formula  system  method  remark  result
a-InGaZnO4 (low density, 5.53 g/cc)  O atom (bonded to 1 In, 1 Ga and 1 Zn at 1.83 to 2.12 Å), defect-free, quenched sample 5  r2SCAN with semicore states  such values missed their lab check; a learned potential made the glass  quadrupole coupling C_Q of ¹⁷O 5.20 MHz
amorphous phase of In-Ga-Zn-O with 2:1:1 cation stoichiometry  O atom (bonded to 2 In and 1 Ga at 1.82 to 2.13 Å), defect-free, quenched sample 5  HSE06 on r2SCAN geometries  such values missed their lab check; a learned potential made the glass  quadrupole coupling C_Q of ¹⁷O 5.26 MHz
amorphous phase of In-Ga-Zn-O with 1:2:1 cation stoichiometry  O atom (bonded to 2 In and 1 Ga; 3.04 Å from the defect) at interstitial H (charge +1; as a hydroxyl; nearest metals Zn at 2.4 Å, Ga at 2.4 Å, In at 2.4 Å, Ga at 2.8 Å and In at 2.8 Å)  HSE06 on r2SCAN geometries  such values missed their lab check; a learned potential made the glass  quadrupole coupling C_Q of ¹⁷O 5.19 MHz
non-crystalline Ga-Zn oxide of metal composition Ga:Zn = 1:5  O atom (neighbours Zn at 1.83 Å (which has 3 O), Zn at 1.90 Å (4 O), Zn at 1.94 Å (4 O); 2.76 Å from the defect) at an O vacancy holding one H (charge +1; as H on metal; the missing O was bonded to 1 Ga and 2 Zn; nearest metals Ga at 1.9 Å, Zn at 2.0 Å, Zn at 2.6 Å, Zn at 2.8 Å and Zn at 2.9 Å)  LAK on r2SCAN geometries  such values missed their lab check; a learned potential made the glass; includes a lasting rearrangement of the glass  quadrupole coupling C_Q of ¹⁷O 3.96 MHz; field-gradient asymmetry η 0.59
non-crystalline In-Ga oxide of metal composition In:Ga = 1:1  O atom (bonded to 3 In and 1 Ga; 3.28 Å from the defect) at an O vacancy holding two H (charge +2; as one H on metal and a hydroxyl; the missing O was bonded to 1 In and 2 Ga; nearest metals Ga at 1.8 Å, Ga at 1.9 Å, In at 2.4 Å, Ga at 3.4 Å and In at 3.8 Å)  LAK on r2SCAN geometries  such values missed their lab check; a learned potential made the glass  quadrupole coupling C_Q of ¹⁷O 2.19 MHz
amorphous phase of In-Ga-Zn-O with 2:2:1 cation stoichiometry  O atom (bonded to 3 In and 1 Zn; 3.77 Å from the defect) at interstitial H (charge -1; as H on metal; nearest metals Ga at 1.8 Å, Zn at 1.9 Å, In at 2.0 Å, Ga at 3.3 Å and Zn at 3.7 Å)  r2SCAN  such values missed their lab check; a learned potential made the glass; usually not the lowest form at this charge  quadrupole coupling C_Q of ¹⁷O 2.40 MHz; field-gradient asymmetry η 0.33
amorphous phase of In-Ga-Zn-O with 1:3:2 cation stoichiometry  O atom (bonded to 2 Ga and 1 Zn at 1.82 to 2.00 Å) (the higher in coupling of 2 such), defect-free, quenched sample 1  LAK on r2SCAN geometries  such values missed their lab check; a learned potential made the glass  quadrupole coupling C_Q of ¹⁷O 5.34 MHz
amorphous phase of In-Ga-Zn-O with 5:1:3 cation stoichiometry  O atom (bonded to 4 In at 2.14 to 2.27 Å), defect-free, quenched sample 3  r2SCAN with semicore states  such values missed their lab check; a learned potential made the glass  quadrupole coupling C_Q of ¹⁷O 0.52 MHz
amorphous phase of In-Ga-Zn-O with 1:1:4 cation stoichiometry  O atom (bonded to 1 In and 4 Zn; to 1 In and 3 Zn without the defect; 3.52 Å from the defect) at an O vacancy (charge +2; the missing O was bonded to 2 In, 1 Ga and 1 Zn; nearest metals In at 1.9 Å, Zn at 2.0 Å, Ga at 2.4 Å, In at 2.6 Å and Zn at 3.2 Å)  r2SCAN  such values missed their lab check; a learned potential made the glass  quadrupole coupling C_Q of ¹⁷O -2.47 MHz; field-gradient asymmetry η 0.80
amorphous phase of In-Ga-Zn-O with 1:4:1 cation stoichiometry  O atom (bonded to 3 Ga and 1 Zn at 1.89 to 2.29 Å), defect-free, quenched sample 1  r2SCAN with semicore states  such values missed their lab check; a learned potential made the glass  quadrupole coupling C_Q of ¹⁷O -4.30 MHz
amorphous phase of In-Ga-Zn-O with 3:1:1 cation stoichiometry  O atom (neighbours Ga at 1.86 Å (which has 5 O), Ga at 1.90 Å (4 O), In at 2.05 Å (5 O); 2.48 Å from the defect) at an O vacancy holding one H (charge +1; as H on metal; the missing O was bonded to 3 In and 1 Ga; nearest metals Ga at 1.7 Å, In at 2.3 Å, In at 2.6 Å, In at 2.7 Å and In at 3.3 Å)  LAK on r2SCAN geometries  such values missed their lab check; a learned potential made the glass  quadrupole coupling C_Q of ¹⁷O 5.03 MHz; field-gradient asymmetry η 0.22
amorphous phase of In-Ga-Zn-O with 4:1:1 cation stoichiometry  O atom (bonded to 3 In and 1 Zn; 3.42 Å from the defect) at an O vacancy holding one H (charge -1; as H on metal; the missing O was bonded to 3 In and 1 Zn; nearest metals Ga at 1.7 Å, In at 1.7 Å, In at 2.5 Å, In at 2.9 Å and Zn at 3.2 Å)  LAK on r2SCAN geometries  such values missed their lab check; a learned potential made the glass; metals trap two of the electrons, and in HSE06 such forms are almost never as stable as charge +1  quadrupole coupling C_Q of ¹⁷O 2.03 MHz
Ga2O3 (amorphous)  O atom (bonded to 3 Ga; 3.53 Å from the defect) at an O vacancy (charge 0; the missing O was bonded to 3 Ga; nearest metals Ga at 1.6 Å, Ga at 1.6 Å, Ga at 3.0 Å, Ga at 3.1 Å and Ga at 3.8 Å)  HSE06 on r2SCAN geometries  such values missed their lab check; a learned potential made the glass  quadrupole coupling C_Q of ¹⁷O 6.33 MHz
amorphous In-Zn oxide (In:Zn = 1:1)  O atom (bonded to 2 In and 2 Zn; 3.10 Å from the defect) at interstitial H (charge -1; as H on metal; nearest metals Zn at 1.7 Å, In at 1.8 Å, Zn at 2.5 Å, In at 2.8 Å and Zn at 3.3 Å)  r2SCAN  such values missed their lab check; a learned potential made the glass; usually not the lowest form at this charge  quadrupole coupling C_Q of ¹⁷O -2.02 MHz; field-gradient asymmetry η 0.75
amorphous In-Ga-Zn oxide (In:Ga:Zn = 2:1:2)  O atom (bonded to 2 Ga and 1 Zn; 2.61 Å from the defect) at an O vacancy holding one H (charge +1; as H on metal; the missing O was bonded to 3 In and 1 Ga; nearest metals Ga at 1.9 Å, In at 2.2 Å, In at 2.4 Å, In at 2.5 Å and Ga at 3.4 Å)  r2SCAN  such values missed their lab check; a learned potential made the glass  quadrupole coupling C_Q of ¹⁷O 4.18 MHz; field-gradient asymmetry η 0.41